DFT results

When dihafnium selenide [P6_3/mmc] is calculated with r²SCAN, Reuss's bound at 300 K, the B_R (300 K, r2SCAN) is 119.2 GPa.